DFT results

B₅Ca₂H₃O₁₁ (space group C2, no. 5) by r²SCAN+SOC → r2SCAN Eg w/ SOC 6.18 eV